{"formula": "Nb5S2", "sg": "I4/mmm", "xc": "r²SCAN+rVV10", "net spin moment [Bohr magnetons per atom]": 0.0}